{"compound": "Ru(0001) surface with a 1/4 ML p(2×2) oxygen adlayer in hcp hollow sites", "system": "surface Ru atom (bonded to 9 Ru, and to I and Hf of the adsorbate; 1.1 Å below the adsorbate-free surface's top heavy atom; one of 2 alike) beside intact adsorbed HfI4, θ = 0.99 nm⁻²", "method": "r²SCAN on r²SCAN+rVV10 geometries", "remark": "partly dissociated, with a bond stretched by over 18%; a bond of the surface opens", "Bader charge on Ru in the ground state [e]": -0.09, "Bader charge on Ru in the core-hole state, including the charge of the hole [e]": -0.35}